MS-PBEl gives WVSi₂C₄ (P3m1, trigonal) (at the lattice parameters of HfWSi₂C₄) a density of states within about 0.2 eV of the Fermi energy of 0.364 states/eV per atom. rVV10 predicts that Au2P2TeSe3 (P1) has a density of states within about 0.2 eV of the Fermi energy of 0.235 states/eV per atom, an isotropic shear modulus μ (Hill approximation) of 14.65 GPa, a Young's modulus E in the Hill approximation of 38.47 GPa and a Poisson's ratio (Voigt–Reuss–Hill average) of 0.313.